Calculated properties

r2SCAN meta-GGA gives a free-standing 0.59 nm thick (001) film of TaAs [I41md] (4 atomic layers, unlike faces with the top one Ta-terminated, with 8.4 N atoms/nm² adsorbed in an ordered layer on the top face) an adsorption height of N relative to the highest film atom of 0.95 Å and a shortest N(ads)–Ta interatomic distance of 1.97 Å. GGA-PBEsol predicts that a freestanding 1.13 nm thick membrane with (111) surface orientation, made of platinum [Fm3̄m] (slab of 5 atomic layers, ordered N adlayer (7.5 atoms/nm²) on the top surface) (remark: the adsorbed layer is unstable against desorbing as molecules) has an adsorption height of N relative to the highest film atom of 1.07 Å and a shortest N(ads)–Pt interatomic distance of 1.93 Å.